Simulation summary

| Compound | Space group | System | Functional | Workfunction [eV] |
|---|---|---|---|---|
| PtZn3 | I4/mmm | (100) surface, 9.3 Å film | v2-sregTM | 4.52 |